First-principles data

Ni-Fe compound Ni$_3$Fe (space group I4/mmm), (100) face, 5.3 Å film / PBE / work function: 4.71 eV
NiSi2P3, (010) film, about 11 Å thick (on the ordered crystal's own axes), with As for the outermost P / rev-vdW-DF2 / work function: 5.23 eV
Al (aluminium), (110)-oriented slab, about 10 Å thick, with Cu for the outermost Al / r2SCAN / work function: 4.27 eV
ZrN (zirconium(III) nitride) (space group P6$_3$/mmc), (10$\bar{1}$0) face, 5.5 Å film / PBEsol / work function: 3.87 eV [expt.: ZrN (Fm-3m): work function 3.9 eV]
Ba$_2$N (dibarium nitride) (space group R$\bar{3}$m), (11$\bar{2}$0) face, 10.1 Å film / PBEsol / work function: 0.46 eV
Co-Al-Pb compound Co$_2$AlPb$_2$ (space group P$\bar{3}$m1), (10$\bar{1}$0) face, 6.9 Å film / RPBE / work function: 3.41 eV
B31 manganese monophosphide(001) slab, 8.8 Å film / PBEsol / work function: 5.00 eV
Ni-Cu-Zn compound NiCuZn$_2$ (space group P4/mmm), (110) face, 5.8 Å film / PBE / work function: 4.45 eV
ZrGa3, (100) film, about 10 Å thick, with Si for the outermost Ga / PBEsol / work function: 4.27 eV
Ni3Au2 (space group R-3m), (10-11) surface, 9.4 Å film / PBE / work function: 4.88 eV
Ni (nickel), (111)-oriented slab, about 12 Å thick, with Fe for the outermost Ni / PBE / work function: 5.04 eV
WGeSi(100) slab (space group Cmmm), 9.2 Å film / PBEsol / work function: 4.50 eV
Li-Pd-Ga compound Li$_2$PdGa (space group F$\bar{4}$3m), (110) face, 8.5 Å film / PBE / work function: 3.59 eV
ordered Zr$_{0.5}$Ti$_{0.5}$GeSi(110) slab (space group F222), 11.0 Å film / rev-vdW-DF2 / work function: 4.09 eV
ZnPtAs$_2$ (zinc platinum arsenide) (space group R3m), (11$\bar{2}$0) face, 8.0 Å film / PBEsol / work function: 4.65 eV
Mn$_2$InB$_2$ (manganese indium boride) (space group Cmmm), (100) face, 8.6 Å film / PBEsol (remark: doubtful) / work function: 4.43 eV